Computed values

Compound; Case; Method; Harm. freq. [cm-1]; Harmonic freq. (deuterated, H → D) [cm-1]
H-passivated Si(001)-2×1; "band of the wag of SiH2 bonded to two Si (one mode per cell) at the reacting site before the step H* + H* → H2(g) (with both atoms from the first of two neighbouring top atoms that aren't dimerised (SiH-H and GeH-H); each site atom also has an outer H), 2.4 nm² cell"; r2SCAN+rVV10; 657; 498